Sc2O2Te (P21/m) was studied in r2SCAN, where its net spin moment equals 0.00 μ_B/atom.